First-principles data

When Ta5CoSi2 (P-4m2) is calculated with hybrid DFT (HSE06) (remark: without LO-TO splitting), the ω_max(Γ) is 320 cm⁻¹.